Computed values

r²SCAN-L predicts that CuInSn (space group P4/nmm) (remark: doubtful: it includes the strain energy of another functional's geometry) has a total energy with respect to the P42/mmc-ordered phase of 5.302 meV/atom.